DFT results

Q: What does DFT (r2SCAN) give for Sr2Y2O5 (P21/m)?
A: The average volume per atom is 15.5 Å3/atom.

Q: What does DFT (r2SCAN) give for Ti3BO (Cmcm)?
A: The rigidity modulus is 128 GPa and the Young's modulus is 318 GPa.

Q: What does r²SCAN+U give for K2Fe2VO5(PO4) (C2/m)?
A: The rigidity modulus is 21 GPa and the Young's modulus is 52 GPa.

Task: estimate the DFT (r2SCAN) result for Nb3In6Si (C2/m).
Answer: calculated density 7.19 g/cm³, formation energy with respect to competing phases 91 meV per atom, E_coh 4.01 eV per atom and N(EF) 0.51 per eV per atom

Q: What does DFT (r2SCAN) give for a (10-10)-oriented Be4SiP4 surface (P63mc)?
A: The ionisation energy is 5.27 eV.

Task: estimate the DFT (r2SCAN) result for GaSi5 (P-3m1).
Answer: average volume per atom 20.1 Å3/atom

Experiment gives Cu3(BO3)2 (P-1) a band gap of 2.81 eV.
Q: What does r²SCAN+U give for copper orthoborate (C2/m)?
A: The theoretical band-gap energy is 1.82 eV.

Task: estimate the r²SCAN+U result for K2BaMnFe2O6 (I-42d).
Answer: calculated density 4.11 g/cm³ and formation energy with respect to competing phases 26 meV per atom

Q: What does r²SCAN+rVV10 give for ScVWO7 (P21/c)?
A: The calculated density is 5.18 g/cm³, the formation energy with respect to competing phases is 36 meV per atom and the E_coh is 6.56 eV per atom.

Q: What does r²SCAN+rVV10 give for SnSiF (P2/c)?
A: The formation enthalpy is -1.33 eV per atom.

Q: What does DFT (r2SCAN) give for Zn3ZrO5 (P63/mmc)?
A: The calculated density is 5.87 g/cm³, the formation energy with respect to competing phases is 136 meV per atom and the E_coh is 4.90 eV per atom.

Task: estimate the DFT (r2SCAN) result for FeRhGa2 (I4/mmm).
Answer: theoretical band-gap energy 0.00 eV